DFT-r2SCAN run on ZrRh2Li (P4/mmm) (remark: without LO-TO splitting) finished: top zone-centre optical mode = 446 cm⁻¹
DFT-PBEsol run on SrCa3Pt6Cu2 (R3m) finished: incompressibility = 128 GPa
SevenNet-0 (machine-learned potential) run on In6P4SbAs (Cm), -1.5% biaxial strain in the (010) plane (remark: without LO-TO splitting) finished: top zone-centre optical mode = 312 cm⁻¹
DFT-PBEsol run on AlGaO2 (Cc) finished: low-frequency dielectric constant = 7.6
GW (G0W0@HSE06) run on Te2As2S (R-3m) finished: calculated energy band gap = 0.91 eV
DFT-r2SCAN run on HfZrPt2Ga4 (Amm2), pressure: 16 GPa (remark: without LO-TO splitting) finished: top zone-centre optical mode = 289 cm⁻¹
MACE-MPA-0 (machine-learned potential) run on HfTaNbAl9 (Fmm2) finished: lowest optical-branch frequency at the BZ center (negative for an imaginary mode) = 86.45 cm⁻¹
DFT-PBEsol run on AgZn2GaTe4 (I-42m) finished: C13 = 40.73 GPa, C33 = 66.50 GPa, C44 = 28.44 GPa, VRH Poisson's ratio = 0.314, longitudinal wave speed cL in a polycrystal = 3.635 km s⁻¹, vt (polycrystal) = 1.893 km s⁻¹